Simulation summary

rhombohedral SrC6 [R-3m, no. 166]
functional: r²SCAN
crystal density: 3.33 g cm⁻³
atomisation energy per atom: 6.86 eV atom⁻¹
DOS at the Fermi level: 0.22 per eV per atom

K2CrTiN4 [I-4]
functional: GGA-PBE
crystal density: 2.92 g cm⁻³
energy above the convex hull of competing phases: 14 meV/atom
atomisation energy per atom: 4.71 eV atom⁻¹